DFT results

B3LYP-D4/C-PCM predicts that the intermediate in the aqueous cleavage of the Si-N bond of Si(OSi(OH)3)(OH)2-NHSiH3 (a cluster model of nitride with silica on it) by HF with H3O⁺ (3 further explicit waters, etchant at 1 mol/L, its parts already together, associative path; at this point: adduct) has a Si–N(leaving group) distance of 1.965 angstrom, a new Si–F bond length of 1.719 angstrom and an angle θ between the newly formed bond and the bond to the leaving group (LG) of 177 degrees.

B3LYP-D4/C-PCM predicts that the second reaction intermediate of Si–N bond cleavage by H2O, assisted by H3PO4, in the Si(NHSiH3)(OH)2-NHSiH3 cluster model of silicon nitride in water (3 further explicit waters, etchant at 1 mol/L, associative path; at this point: adduct) has a Si–N(leaving group) distance of 2.047 angstrom.

ωB97X-D3(BJ) gives the protolytic elimination of H2 from SiH(CH3)3 + N2H4 to form Si(CH3)3(NHNH2) in the gas phase a new Si–N bond length in the first product of 1.74 angstrom, a Mayer bond order of the first product's new silicon–nitrogen bond of 1.11, a Hirshfeld partial charge on the Si atom of the first product of 0.41 e, a bond length d_H-H (new bond in product 2) of 0.76 angstrom and a MBO of the newly formed H–H bond in the second product of 1.00.

ωB97X-D3(BJ) gives the protolytic elimination of H2 from SiH2Cl2 + (CH3)2NNH2 to form SiHCl2NHN(CH3)2 in the gas phase a new Si–N bond length in the first product of 1.69 angstrom, a Mayer bond order of the first product's new silicon–nitrogen bond of 1.26, a Hirshfeld partial charge on the Si atom of the first product of 0.37 e, a bond length d_H-H (new bond in product 2) of 0.76 angstrom and a MBO of the newly formed H–H bond in the second product of 1.00.

B3LYP-D4/C-PCM predicts that the second intermediate species in Si–N bond rupture via H3PO4 attack on Si(OH)3-NHSiF3 (a molecular model of silicon nitride) in water (3 further explicit waters, etchant at 1 mol/L, associative path; at this point: adduct) has a Si–N(leaving group) distance of 1.737 angstrom.

B3LYP-D4/C-PCM gives the second transition state in the aqueous cleavage of the Si-N bond of Si(NH2)3-N(SiH3)2 (a cluster model of silicon nitride) by water (helped by HF) (3 further explicit waters, etchant at 1 mol/L, associative path; at this point: 2 H transfers) a Si–N(leaving group) distance of 1.770 angstrom and an imaginary frequency magnitude of 701 cm-1.

B3LYP-D4/C-PCM gives the second transition state in the aqueous cleavage of the Si-N bond of Si(NH2)(OH)2-N(SiH3)2 (a cluster model of silicon nitride) by HF with H3O⁺ (3 further explicit waters, etchant at 1 mol/L, its parts already together, associative path; at this point: H transfer) a Si–N(leaving group) distance of 1.819 angstrom and an imaginary frequency magnitude of 1036 cm-1.

B3LYP-D4/C-PCM predicts that the first intermediate in the aqueous cleavage of the Si-N bond of Si(NH2)3-NH2 (a cluster model of silicon nitride) by HF with acetic acid (3 further explicit waters, etchant at 1 mol/L, its parts already together, associative path; at this point: adduct) has a Si–N(leaving group) distance of 2.008 angstrom, a new Si–F bond length of 1.712 angstrom and an angle θ between the newly formed bond and the bond to the leaving group (LG) of 178 degrees.